DFT results

r2SCAN gives an In atom (bonded to 6 O at 2.10 to 2.56 Å) in a-In-Ga-O (cation ratio In:Ga = 2:1) (quenched sample no. 3, free of defects) (remark: such values missed their lab check, which had only other elements; a learned potential made the glass) a quadrupole coupling C_Q of ¹¹⁵In of 92 MHz and a field-gradient asymmetry η of 0.74.
HSE06 on r²SCAN geometries predicts that an In atom (bonded to 6 O at 2.13 to 2.24 Å) in amorphous mixed oxide of indium, gallium and zinc in the atomic proportions 4:1:1 (quenched sample no. 6, free of defects) (remark: such values missed their lab check, which had only other elements; a learned potential made the glass) has a quadrupole coupling C_Q of ¹¹⁵In of 178 MHz.
r2SCAN gives an In atom (bonded to 6 O at 2.03 to 2.27 Å) in amorphous mixed oxide of indium, gallium and zinc in the atomic proportions 10:1:1 (quenched sample no. 7, free of defects) (remark: such values missed their lab check, which had only other elements; a learned potential made the glass) a quadrupole coupling C_Q of ¹¹⁵In of -101 MHz and a field-gradient asymmetry η of 0.82.
HSE06 on r²SCAN geometries predicts that an In atom (bonded to 5 O at 2.12 to 2.15 Å) in a-In-Zn-O (cation ratio In:Zn = 2:1) (quenched sample no. 5, free of defects) (remark: such values missed their lab check, which had only other elements; a learned potential made the glass) has a quadrupole coupling C_Q of ¹¹⁵In of 151 MHz.
r2SCAN predicts that an In atom (with a share of the trapped electrons; neighbours O at 2.10, 2.17 and 2.21 Å; nearest metal In at 2.82 Å; 3.06 Å from the defect) at interstitial H (charge -1; as a hydroxyl; nearest metals In at 2.6 Å, In at 2.8 Å, In at 2.8 Å, In at 2.8 Å and In at 2.8 Å) in amorphous In-Zn oxide (In:Zn = 5:1) (remark: such values missed their lab check, which had only other elements; a learned potential made the glass; it may ionize in a larger cell; metals trap two of the electrons, and in HSE06 such forms are almost never as stable as charge +1; includes a lasting rearrangement of the glass; the sign means little, as η is near 1) has a quadrupole coupling C_Q of ¹¹⁵In of 385 MHz and a field-gradient asymmetry η of 0.94.
LAK on r²SCAN geometries predicts that an In atom (bonded to 5 O; to 6 O without the defect; 2.89 Å from the defect) at interstitial H (charge -1; as a hydroxyl; nearest metals Ga at 2.5 Å, Ga at 2.6 Å, Ga at 2.6 Å, In at 2.8 Å and In at 2.8 Å) in amorphous In-Ga-Zn oxide (In:Ga:Zn = 3:2:1) (remark: such values missed their lab check, which had only other elements; a learned potential made the glass; it may ionize in a larger cell; metals trap two of the electrons, and in HSE06 such forms are almost never as stable as charge +1; includes a lasting rearrangement of the glass) has a quadrupole coupling C_Q of ¹¹⁵In of 173 MHz.
LAK on r²SCAN geometries predicts that an In atom (with a share of the trapped electrons; neighbours O at 2.17, 2.18, 2.30 and 2.35 Å; nearest metal In at 2.87 Å; 4.0 Å from the defect) at interstitial H (charge -1; as a hydroxyl; nearest metals Ga at 2.4 Å, Ga at 2.4 Å, In at 3.0 Å, In at 3.0 Å and Zn at 3.3 Å) in amorphous mixed oxide of indium, gallium and zinc in the atomic proportions 3:1:1 (remark: such values missed their lab check, which had only other elements; a learned potential made the glass; metals trap two of the electrons, and in HSE06 such forms are almost never as stable as charge +1; includes a lasting rearrangement of the glass) has a quadrupole coupling C_Q of ¹¹⁵In of -371 MHz and a field-gradient asymmetry η of 0.26.